Zn₄Sn₂SiGeO₁₂ in R3, No. 146, at 10 GPa | SevenNet-0 (machine-learned potential) | volume: 10.0 Å³/atom
MoGeSi in I4mm, No. 107 | DFT (r2SCAN) | volume: 14.2 Å³/atom